Formula  Space group  Method  Magnetic moment [μB per atom]
Pt3In7 intermetallic  Im-3m  r2SCAN  0.0